Calculated properties

Compound & Method & Remark & Result \\
\hline
surface reaction CH₃NC(CH₃)NC_ads → CH₂NC(CH₃)NC_ads + H_ads on single-crystal Ru(0001) & r2SCAN+rVV10//rev-vdW-DF2 & the same calculation in rev-vdW-DF2 missed its lab check & activation barrier from the adsorbed reactant 0.43 eV \\
the reaction MoCl5* → MoCl4* + Cl* on Mo(321) & rev-vdW-DF2 & this method missed its lab check; the saddle has no imaginary mode on a rigid slab; it probably has a faster way to split; the saddle is mainly another motion than the bond's breaking; further bonds break past the saddle & activation barrier from the adsorbed reactant 0.00 eV; energy of the transition state relative to the gas-phase reactant -7.03 eV \\